Computed values

r2SCAN+SOC predicts that monoclinic Ag2Pt (P2/m) has a computed energy band gap of 0.00 eV.